Simulation summary

1. KMoO$_2$ [R$\bar{3}$m]: r2SCAN+U total magnetic moment per atom 0.00 Bohr magnetons per atom
2. KAcS$_2$ [P6$_3$/mmc]: r2SCAN+rVV10 total magnetic moment per atom 0.00 Bohr magnetons per atom
3. ScC [I$\bar{4}$2d]: r²SCAN total magnetic moment per atom 0.00 Bohr magnetons per atom
4. TiGe [Pnma]: GGA-PBEsol total magnetic moment per atom 0.00 Bohr magnetons per atom
5. CoAlSi$_6$ [R$\bar{3}$]: r²SCAN total magnetic moment per atom 0.00 Bohr magnetons per atom
6. CaCu$_2$Ga [P6$_3$/mmc]: r²SCAN total magnetic moment per atom 0.00 Bohr magnetons per atom
7. LiCaAlF$_6$ (LiCAF): r²SCAN total magnetic moment per atom 0.00 Bohr magnetons per atom
8. Co$_3$SnGe$_2$ [Pnma]: r²SCAN total magnetic moment per atom 0.00 Bohr magnetons per atom
9. Sc$_{15}$Ru$_{20}$In$_4$Ga [I4/m]: r²SCAN (remark: the magnetic order is undecided) total magnetic moment per atom 0.08 Bohr magnetons per atom
10. Cu$_3$Ta$_7$O$_{19}$ [P6$_3$/mcm]: r2SCAN+U total magnetic moment per atom 0.00 Bohr magnetons per atom
11. ordered HfTe$_{0.5}$Se$_{0.5}$ [P$\bar{6}$m2]: r2SCAN+rVV10 total magnetic moment per atom 0.00 Bohr magnetons per atom
12. BaAl4C2N2 [P42/m]: HSEsol total magnetic moment per atom 0.00 Bohr magnetons per atom
13. Tl$_2$Sb$_2$O(AsO$_4$)$_2$ [P2$_1$/c]: r²SCAN total magnetic moment per atom 0.00 Bohr magnetons per atom
14. TiCoB [Cmcm]: GGA-PBEsol total magnetic moment per atom 0.45 Bohr magnetons per atom
15. Cs$_4$PbGe$_3$ [P$\bar{4}$3n]: r²SCAN total magnetic moment per atom 0.00 Bohr magnetons per atom
16. TlPbCuSiO4 [Pc]: r2SCAN+U total magnetic moment per atom 0.00 Bohr magnetons per atom
17. AlCrV$_2$O$_8$ [P$\bar{1}$]: r2SCAN+U total magnetic moment per atom 0.00 Bohr magnetons per atom
18. Li$_2$Zr$_2$Rh$_2$TlBi [I$\bar{4}$2d]: r²SCAN total magnetic moment per atom 0.00 Bohr magnetons per atom
19. NF3 [P63mc]: r²SCAN total magnetic moment per atom 0.00 Bohr magnetons per atom
20. IrCuSb [P6$_3$/mmc]: r2SCAN+rVV10 total magnetic moment per atom 0.00 Bohr magnetons per atom
21. BaMoO4 [P21/c]: r2SCAN+U total magnetic moment per atom 0.00 Bohr magnetons per atom
22. ZnAl$_2$O$_4$ spinel: r²SCAN total magnetic moment per atom 0.00 Bohr magnetons per atom
23. InMoTe$_3$ [Pm]: r2SCAN+rVV10 total magnetic moment per atom 0.00 Bohr magnetons per atom
24. CuAsS$_2$ [Pnma]: r²SCAN total magnetic moment per atom 0.00 Bohr magnetons per atom